Computed values

HSE06 on r2SCAN geometries run on Ti₃SiC₂ (space group P6₃/mmc, No. 194), interstitial W (Wᵢ) diffusion (remark: not checked against measurements; a hybrid on so coarse a k-mesh is unreliable in a metal) finished: migration barrier (within the (001) plane) = 0.56 eV
PBEsol run on Cu (space group Fm-3m), V migration by the vacancy mechanism, path: the lowest for long-range travel, on Cu's site, paired with a vacancy of Cu finished: migration barrier = 0.75 eV
r2SCAN run on ZnO, interstitial Li (Liᵢ) diffusion, path: the lowest for long-range travel along one line, charge +1 (remark: not checked against measurements) finished: migration barrier = 0.62 eV
PBEsol run on the Al vacancy on Al/Cu-terminated θ-CuAl2(101), top atoms shifted to the lowest form found in the cut's own cell (remark: the same calculation in r2SCAN missed its lab check on pure metals' adatoms; its lowest form is Al vacancy plus Al on Cu's site plus Cu on Al's site; this form of the face wouldn't be stable in equilibrium; the path runs obliquely to this direction) finished: migration barrier (along [-1-11]) = 0.69 eV, migration barrier counted from the lowest metastable state on its path (along [-1-11]) = 0.47 eV, migration barrier (across [-1-11]) = 0.69 eV, migration barrier counted from the lowest metastable state on its path (across [-1-11]) = 0.47 eV
PBEsol run on diamond cubic Si (space group Fd-3m), Pd migration by the interstitial mechanism, path: the lowest for long-range travel, charge 0 finished: migration barrier = 0.22 eV
r2SCAN run on Al2Lu (space group Fd-3m), Al-Lu divacancy (remark: this method missed its lab check on diffusion in compounds) finished: migration barrier = 0.81 eV, activation energy of diffusion, formation plus migration (stoichiometric crystal at 300 °C) = 4.17 eV
PBEsol run on ZrAl (space group Cmcm, No. 63), V_Zr center (remark: the same calculation in r2SCAN missed its lab check on diffusion in compounds; its lowest form is Al vacancy plus Al on Zr's site) finished: migration barrier (along a) = 1.66 eV, activation energy of diffusion, formation plus migration (along a, stoichiometric crystal at 300 °C) = 4.42 eV, migration barrier counted from the lowest metastable state on its path (along a) = 1.45 eV, migration barrier (along b) = 2.06 eV, activation energy of diffusion, formation plus migration (along b, stoichiometric crystal at 300 °C) = 4.81 eV, migration barrier counted from the lowest metastable state on its path (along b) = 1.85 eV
HSE06 run on wurtzite AlN (space group P63mc), P migration by the vacancy mechanism, path: the lowest for long-range travel within one plane, on N's site, paired with a vacancy of N, charge +1 (remark: not checked against measurements) finished: migration barrier = 5.05 eV